We ran DFT-LDA on ZrO2 in the antipolar Pbca phase with Si substituting on 3.12% of cation sites and uncompensated V_O on 1.56% of O sites (stress-free, one quasi-random Zr31SiO63 cell) (remark: not checked against measurements) and found that its smallest pseudocubic lattice constant is 4.980 Å, its intermediate pseudocubic lattice constant is 5.041 Å and its maximum pseudocubic lattice parameter is 5.212 Å.
When an O atom (neighbours Ga at 1.81 Å (which has 3 O), Ga at 1.91 Å (4 O), In at 2.22 Å (5 O); 3.14 Å from the defect) at an O vacancy (charge +2; the missing O was bonded to 1 In and 1 Ga; nearest metals In at 2.4 Å, Ga at 2.5 Å, In at 3.0 Å, Ga at 3.3 Å and Zn at 3.3 Å) in a-InGaZnO4 (low density, 4.75 g/cc) is calculated with HSE06 ΔSCF on r²SCAN geometries (remark: not checked against measurements; a learned potential made the glass; includes a lasting rearrangement of the glass; without the cell's charged background, about 0.2 eV higher per unit of positive charge), the oxygen 1s core-level binding energy minus its mean value in the film without defects is 1.21 eV.
When Si_Al-N_i in AlN (in its lowest form at each charge) is calculated with HSE (remark: the pair may not be bound; not checked against measurements), the (+2/+1) defect level above the top of the valence band is 1.27 eV, the pressure coefficient of the energy separation from the VBM up to the (+2/+1) level is -12 meV/GPa and the pressure coefficient of the energy separation from the (+2/+1) level up to the CBM is 56 meV/GPa.
We ran rev-vdW-DF2 on a single Ir adatom on Ir(111) with Zn preadsorbed at 9.7 × 10¹⁴ atoms/cm² (1.03 nm² cell) and found that its sum of net atomic Bader charges over the adsorbate is -0.48 e, its change in surface work function after adsorption is 0.08 eV and its harmonic ν_max of the adsorbate is 128 cm^-1.
We ran PBEsol (partly with r²SCAN force constants) + T-matrix and Boltzmann transport on Mg on Al's site in zinc-blende AlAs (F-43m) (charge -1, no free-carrier scattering, 1e20 defects/cm³) (remark: the same calculation in r2SCAN missed its lab check on dopants that give free carriers) and found that its κL (300 K, defect mass perturbation only) is 70.3 W/m·K.
When wurtzite-type AlN doped with silicon on 8.33% of the cation sites and carbon on 8.33% of the anion sites (stress-free, one quasi-random Al44Si4C4N44 cell) is calculated with HSE (remark: the same calculation in r2SCAN+rVV10 missed its lab check), the εxx^∞ (x ⊥ c) is 4.31 and the high-frequency dielectric constant parallel to the c axis is 4.51.
We ran r²SCAN with a full core hole on an O atom (neighbours In at 2.09 Å (which has 5 O), In at 2.19 Å (6 O), In at 2.28 Å (6 O), In at 2.34 Å (5 O); 2.37 Å from the defect) at an O vacancy (charge +2; the missing O was bonded to 3 In and 1 Zn; nearest metals Zn at 2.1 Å, In at 2.2 Å, In at 2.5 Å, In at 2.7 Å and Zn at 3.4 Å) in amorphous In-Zn oxide (In:Zn = 1:1) (remark: such values missed their lab check; a learned potential made the glass) and found that its defect-induced shift of the same atom's O K-edge onset is -0.20 eV and its O K-edge absorption centroid shift relative to the same atom without the defect is 0.02 eV.
When the gas-phase dissociation RuCpEt⁻ → RuCp⁻ + C2H5 is calculated with ωB97M-V//ωB97X-D3(BJ) (remark: not checked against measurements; a ground state's spin is unsure), the 0 K dissociation energy is 2.99 eV.